Simulation summary

| formula | space group | method | average volume per atom [Å^3/atom] |
|---|---|---|---|
| InPtTa | F-43m, #216 | r2SCAN | 20.1 |